PBE gives the (11-20) surface of ferroelectric LiNbO3 in R3c (7.8 Å film) a mean distance to the nearest neighbour of 1.879 Å, a distance between the film's outermost nuclei of 8.142 Å and a shortest distance between two atoms of 1.767 Å.
PBEsol predicts that the (010) surface of InGaAlSb3 in Imm2 (6.7 Å film) has a mean distance to the nearest neighbour of 2.698 Å, a distance between the film's outermost nuclei of 5.093 Å and a shortest distance between two atoms of 2.654 Å.
PBE predicts that the (110) surface of fluorite-type PtAl2 in Fm-3m (6.3 Å film) has a mean distance to the nearest neighbour of 2.527 Å, a distance between the film's outermost nuclei of 4.057 Å and a shortest distance between two atoms of 2.510 Å.
PBEsol gives a slab model of the (001) surface of tantalum monocarbide (approximately 9 Å thick, with Nb on the outermost Ta sites) a mean distance to the nearest neighbour of 2.131 Å, a height between the outermost atoms of 6.721 Å and a distance from a replaced site to the nearest atom of the rest of the film of 2.051 Å.
PBEsol gives the (001) surface of HfTi2V2N5 in Immm (7.5 Å film) a mean distance to the nearest neighbour of 1.992 Å, a distance between the film's outermost nuclei of 6.046 Å and a shortest distance between two atoms of 1.960 Å.
PBE predicts that the (010) facet of MoVGe4 in P21/m (film thickness 5.2 Å) has a mean distance to the nearest neighbour of 2.541 Å, a distance between the film's outermost nuclei of 3.835 Å and a shortest distance between two atoms of 2.454 Å.
PBEsol gives the (100) surface of WMo in Cmmm (7.9 Å film) a mean distance to the nearest neighbour of 2.638 Å, a distance between the film's outermost nuclei of 6.018 Å and a shortest distance between two atoms of 2.604 Å.
PBEsol predicts that the (11-20) surface of Al4N3P in P3m1 (6.5 Å film) has a mean distance to the nearest neighbour of 1.888 Å, a distance between the film's outermost nuclei of 6.421 Å and a shortest distance between two atoms of 1.777 Å.
PBE predicts that a (0001) film of La (about 9 Å thick, with Y for the outermost La) has a mean distance to the nearest neighbour of 3.547 Å, a height between the outermost atoms of 5.600 Å and a distance from a replaced site to the nearest atom of the rest of the film of 3.547 Å.
PBE+D3(BJ) gives an ultrathin sheet of ReMoS4 in Pmmn (1-layer) a mean distance to the nearest neighbour of 2.391 Å, a height between the outermost atoms of 3.304 Å, a lattice constant a of 3.101 Å and a lattice constant b of 5.493 Å.
PBE gives the (110) surface of MnCoNi2 in Pmmm (4.1 Å film) a mean distance to the nearest neighbour of 2.418 Å, a distance between the film's outermost nuclei of 2.321 Å and a shortest distance between two atoms of 2.379 Å.
PBE+D3(BJ) gives an ultrathin sheet of W3S5Te in Cm (1-layer) a mean distance to the nearest neighbour of 2.444 Å, a height between the outermost atoms of 3.542 Å and a lattice constant a of 5.548 Å.
PBEsol predicts that the (110) facet of SnIn6 in C2/m (film thickness 9.7 Å) has a mean distance to the nearest neighbour of 3.133 Å, a distance between the film's outermost nuclei of 8.354 Å and a shortest distance between two atoms of 3.079 Å.
PBEsol gives the (11-20) facet of CuNiCo in P3m1 (film thickness 4.9 Å) a mean distance to the nearest neighbour of 2.364 Å, a distance between the film's outermost nuclei of 3.652 Å and a shortest distance between two atoms of 2.332 Å.
r²SCAN gives the (110) facet of Ni3Hf2Si4 in Cmce (film thickness 4.8 Å) a mean distance to the nearest neighbour of 2.337 Å, a distance between the film's outermost nuclei of 3.819 Å and a shortest distance between two atoms of 2.199 Å.
PBEsol predicts that the (001) facet of C49 titanium disilicide (film thickness 5.3 Å) has a mean distance to the nearest neighbour of 2.478 Å, a distance between the film's outermost nuclei of 3.752 Å and a shortest distance between two atoms of 2.375 Å.
PBEsol gives the (11-20) surface of Ta2Nb2C3 in R3m (4.7 Å film) a mean distance to the nearest neighbour of 2.068 Å, a distance between the film's outermost nuclei of 3.079 Å and a shortest distance between two atoms of 2.014 Å.
PBE predicts that the (10-10) surface of K2TiF6 in P-3m1 (15.1 Å film) has a mean distance to the nearest neighbour of 2.100 Å, a distance between the film's outermost nuclei of 13.27 Å and a shortest distance between two atoms of 1.871 Å.
PBEsol gives the (11-20) facet of CoPtO2 delafossite (film thickness 5.6 Å) a mean distance to the nearest neighbour of 1.875 Å, a distance between the film's outermost nuclei of 4.189 Å and a shortest distance between two atoms of 1.836 Å.
PBEsol predicts that a slab model of the (100) surface of ordered TiSi0.5Ge0.5 (thickness ≈ 7 Å, indices referred to the ordered cell, Pt substituted for the outermost Ti) has a mean distance to the nearest neighbour of 2.468 Å, a height between the outermost atoms of 6.312 Å and a distance from a replaced site to the nearest atom of the rest of the film of 2.402 Å.
PBEsol predicts that the (0001) surface of rhombohedral Bi in R-3m (3.9 Å film) has a mean distance to the nearest neighbour of 3.074 Å, a distance between the film's outermost nuclei of 1.618 Å and a shortest distance between two atoms of 3.074 Å.
PBEsol gives a slab model of the (001) surface of CuNi2Co2 (thickness ≈ 12 Å, indices referred to the ordered cell, Pt substituted for the outermost Co) a mean distance to the nearest neighbour of 2.444 Å, a height between the outermost atoms of 11.52 Å and a distance from a replaced site to the nearest atom of the rest of the film of 2.528 Å.
PBE gives the (100) facet of TiHfGe2Si2 in C2 (film thickness 8.8 Å) a mean distance to the nearest neighbour of 2.607 Å, a distance between the film's outermost nuclei of 6.767 Å and a shortest distance between two atoms of 2.573 Å.
PBEsol gives the (110) surface of TaNbRu2 in P4/mmm (8.5 Å film) a mean distance to the nearest neighbour of 2.628 Å, a distance between the film's outermost nuclei of 6.664 Å and a shortest distance between two atoms of 2.552 Å.